## regular Hf-O bond near the interface of amorphous HfO2 on monolayer WS2, 2.2 Å into the amorphous HfO2 from interface 1, total charge 0, reaction: Hf-O + HF → Hf-F + H-O
RPBE results
remark: one path at one site in one model; not checked against measurements
energy of the final state with respect to the neutral site plus free HF: -0.19 eV

## a regular Si-O bond near the interface of HfSiO4 on Si(001), 0.1 Å into the Si from interface 1, the upper (001) face of Si against HfSiO4, total charge 0, reaction: Si-O + HF → Si-F + H-O
RPBE results
remark: one path at one site in one model; the end is hardly a minimum; not checked against measurements
energy of the final state with respect to the neutral site plus free HF: 1.87 eV